formula & case & functional & remark & Gibbs free energy of association of the separated reactants into the reactant complex at 25 °C [kJ/mol] & ΔG$_{TS}$ vs. isolated reactants (Si–O formation + Si–O scission + 2 H transfers, T = 25 °C) [kJ/mol] & G(product complex) − G(separated reactants) at 25 °C [kJ/mol] \\
\hline
H$_3$O⁺-assisted aqueous reaction of H$_3$PO$_4$ with the low-k SiOCH model cluster Si(OSiH$_3$)$_2$(CH$_3$)-OSiH$_3$ that breaks the Si–O bond & microsolvated by 3 additional H2O, c(preassociated etchant) = 1 mol/L, direct path without an adduct & LC-ωPBE-D3(BJ)/SMD//B3LYP-D4 & this method missed its lab check & 29.0 & 73.4 & 31.6 \\